{"compound": "amorphous InGaZnO4 with one O atom replaced by Cl", "system": "oxygen position formerly bound to one gallium (1.82 Å) and two indium atoms (2.10, 2.11 Å)", "method": "HSE06 (relaxed in HSE06)", "remark": "a learned potential made the glass; not checked against measurements; one site in one model", "Fermi level, counted upwards from the conduction band minimum, at which the ion takes two electrons and parts into a neutral O vacancy and a distant ion (charge +1) [eV]": 0.73}